DFT results

At the PBEsol+U level, Ti4N3O in Cmmm (on the lattice of Ti4C3O) shows a density of states within about 0.2 eV of the Fermi level of 0.409 states/eV per atom.
At the DFT-r2SCAN level, GaI4In2Na in P2/m, monoclinic shows a hole mass (harmonic mean over directions) of 0.263 m_e.